DFT results

α-cristobalite SiO₂(101) slab bearing 4.9 single silanols (≡Si-OH) per square nanometer of surface, band of the bend of OH bonded to Si (the lower in wavenumber of 2 such; 3 modes per cell) at the reacting site after the step In-O-H* + HfCl4 → In-O-HfCl3* + HCl (earlier: InMe3 binds at O-H and loses Me as CH4, then H2O replaces the grafted group's Me with OH, releasing CH4 (twice)), 1.6 nm² supercell by r2SCAN+rVV10 (remark: the product may have lower forms) => contribution of the assigned motion to the band 58 %
amorphous InGaZnO₄ with 6.9 OH/nm², band of the bend of OH bonded to Al and In (mixed with the bend of OH bonded to two Zn; the lower in wavenumber of 2 such; one mode per cell) at the reacting site before the step O-AlCl2* + H2O → O-AlCl(OH)* + HCl (earlier: AlCl3 monomer binds at O-H and loses Cl as HCl), 1.2 nm² supercell by r2SCAN+rVV10 (remark: one small patch, and a learned potential made the glass) => contribution of the assigned motion to the band 57 %